When Sc2InGaO6 (space group P-3m1) (-2% uniaxial strain along [0001]) is calculated with HSE06, the volume is 12.1 Å³ per atom.
We ran GGA-PBEsol on MgPb3Sn2Te6 (space group C2/m) (at 2 GPa) and found that its volume is 30.2 Å³ per atom.
We ran GGA-PBEsol on Ti3Rh2CoAl3 (space group P-62m) and found that its volume is 14.3 Å³ per atom.
We ran r²SCAN on FeCuN (space group P4/nmm) (remark: doubtful) and found that its volume is 10.3 Å³ per atom.
When Lu2Zr2Se7 (space group Fd-3m) is calculated with r²SCAN, the volume is 26.6 Å³ per atom.
We ran r²SCAN on Zn5S2Te3 (space group R3m) and found that its volume is 24.9 Å³ per atom.
When Sc6InBi2S3 (space group C2/m) is calculated with r²SCAN, the volume is 21.5 Å³ per atom.
We ran MACE-MPA-0 (machine-learned potential) on Nb2CrMn3 (space group P4/mmm) and found that its volume is 13.6 Å³ per atom.